{"formula": "ordered Hf1.5Ti0.5Pd", "sg": "P4mm", "xc": "MACE-MPA-0 (machine-learned potential)", "volume [Å3/atom]": 18.7}
{"formula": "Sr2Ru2NiIrAs4", "sg": "C222", "xc": "rev-vdW-DF2", "volume [Å3/atom]": 19.9}
{"formula": "Ti4IrAg", "sg": "P4/mmm", "case": "at 8 GPa", "xc": "r2SCAN+SOC", "volume [Å3/atom]": 15.5}
{"formula": "Au1 Cd1 Ni1 Sr1", "sg": "R3m", "case": "under biaxial strain of +3% in the (11-20) plane", "xc": "DFT (PBEsol)", "volume [Å3/atom]": 23.5}
{"formula": "Cu2InGaSe2Te2", "sg": "C2", "case": "-1.5% biaxial strain in the (001) plane", "xc": "r2SCAN meta-GGA", "volume [Å3/atom]": 25.5}
{"formula": "Ba3 O3 Sr1", "sg": "R3m", "xc": "HSE06 hybrid DFT", "volume [Å3/atom]": 30.2}
{"formula": "BeCdGe2As4", "sg": "I-4", "case": "+1% uniaxial strain along [001]", "xc": "DFT (PBEsol)", "volume [Å3/atom]": 22.2}
{"formula": "ordered InSe0.5S0.5", "sg": "Cm", "case": "ε_[010] = +2%, uniaxial", "xc": "rev-vdW-DF2", "volume [Å3/atom]": 25.6}
{"formula": "Au3 Cr1", "sg": "Pm-3m", "xc": "DFT (PBEsol)", "remark": "not the ground state", "volume [Å3/atom]": 16.5}
{"formula": "MgCdZn3Se5", "sg": "R3m", "xc": "r2SCAN+rVV10", "volume [Å3/atom]": 24.3}
{"formula": "NaY2AgSe4", "sg": "P2/m", "xc": "DFT (PBEsol)", "volume [Å3/atom]": 23.8}
{"formula": "Mg2Pb2SnS5", "sg": "R3m", "xc": "PET-OMat-S+D3(BJ) (machine-learned potential)", "volume [Å3/atom]": 21.9}
{"formula": "Al1 As2 Ga1 In2 Sb2", "sg": "Pm", "xc": "B3LYP", "volume [Å3/atom]": 29.9}
{"formula": "W1 Zr4", "sg": "I4/m", "xc": "PET-OMat-S (machine-learned potential)", "volume [Å3/atom]": 21.6}
{"formula": "Al2 As2 In1 N1", "sg": "Cm", "xc": "HSE06 hybrid DFT", "volume [Å3/atom]": 19.3}
{"formula": "Li1 Na1 S2 Zn1", "sg": "P3m1", "xc": "DFT (PBEsol)", "volume [Å3/atom]": 17.9}